Computed values

- hexagonal Hf₄GaN₂ (space group P6₃/mmc, #194): DFT (r2SCAN) bulk modulus B0 181 GPa
- SrTa2O6 (space group C2/c): r2SCAN+rVV10 bulk modulus B0 121 GPa